Simulation summary

Task: estimate the RPBE result for the bcc Mo Σ13(431)[1̄11] symmetric tilt GB with Zn solute (solute coverage 0.99 atoms/nm²) (remark: the same calculation in r2SCAN missed its lab check).
Answer: segregation energy from its most stable site in bulk Mo (negative if bound) (most stable site) -0.33 eV

Task: estimate the PBEsol result for Mg diffusion along the coincidence interface of Mo(110) with Ti-terminated TiN(111) (matched at 14:13 surface cells, rotated by 0.8°, TiN strained by 0.2% and -2.7%) (remark: the same calculation in r2SCAN missed its lab check; an idealized interface).
Answer: segregation energy from its most stable site in bulk Mo (negative if bound) -0.01 eV